DFT results

## spinel germanium nitride
PBEsol results
theoretical band gap: 2.13 eV